Simulation summary

Calculations on YHf4Fe5 (space group P4/mmm) with DFT (PBEsol) yield a formation enthalpy of -0.3 eV/atom.